DFT results

* intermetallic Zr3CuAu5Al3 (Imm2, No. 44): DFT (PBEsol) (remark: without LO-TO splitting) highest zone-center phonon frequency 265 cm⁻¹
* LiAgIn2SeS3 (P1, No. 1): DFT (PBEsol) bulk modulus 46 GPa
* ordered Sr0.5Ca0.5Sc2O4 (F-43m, No. 216), +2.25% (110) biaxial strain: HSE06 hybrid DFT lowest optical phonon at the zone centre (negative if imaginary) 150.2 cm⁻¹
* Hf2RuCu (Fm-3m): HSE06 hybrid DFT calculated band gap 0.0 eV
* intermetallic ScMnFe2Co2 (Imm2, No. 44): GAM calculated band gap 0.0 eV
* Na2CuPS4 (I-42m): HSEsol calculated band gap 2.6 eV
* LaYPdCu (Amm2): HSE06 hybrid DFT density of states within about 0.2 eV of the Fermi level 0.614 states/eV per atom, mean Fermi velocity 4.401 10⁵ m/s
* ordered Si0.5Ge0.5 (P21, No. 4), -2% [100] uniaxial strain: GFN1-xTB (tight binding) calculated band gap 0.6 eV [measured: Si0.5Ge0.5 (alloy, amorphous): optical gap = 1.43 eV (film, hydrogenated a-Si,Ge:H, about 50 at.% Ge, magnetron sputtered, Tauc plot)]
* ordered Mg0.25Cd0.75Se (P-43m, No. 215): SCAN (remark: doubtful: it includes the strain energy of another functional's geometry) formation energy -0.9 eV per atom
* alpha-TiAu, [110]–[001] shear strain: +1.12%: DFT-LDA density of states within about 0.2 eV of the Fermi level 0.512 states/eV per atom, mean Fermi velocity 4.278 10⁵ m/s, energy relative to the unstrained cell 0.666 meV/atom, shear stress 1.172 GPa
* intermetallic VMo (Imma, No. 74): r2SCAN+SOC formation energy -0.1 eV per atom
* rock-salt BaO (Fm-3m, No. 225), +2.4% (001) biaxial strain: DFT (PBEsol) lowest optical phonon at the zone centre (negative if imaginary) -71.14 cm⁻¹, mean electronic relative permittivity 4.252, long-wavelength refractive index (mean over directions) 2.062, birefringence (extraordinary less ordinary index) 0.027 [measured: unstrained BaO (Fm-3m): electronic permittivity = 3.9 (square of refractive index), refractive index = 1.98 (at 589 nm, made by fusion)]
* Ba2Au2Ag2SnGe3 (C2): PET-OMat-S (machine-learned potential) elastic Debye temperature 199.4 K
* intermetallic MoAu8 (I4/mmm, No. 139): vdW-DF-cx net magnetic moment 0.3 μB per atom
* hexagonal WSi2: r2SCAN meta-GGA lowest optical phonon at the zone centre (negative if imaginary) 161.5 cm⁻¹
* ordered Ga0.5Al0.5P (R-3m, No. 166), +2% (0001) biaxial strain: r2SCAN meta-GGA energy relative to the unstrained cell 9.244 meV/atom, mean in-plane stress, positive in tension 3.532 GPa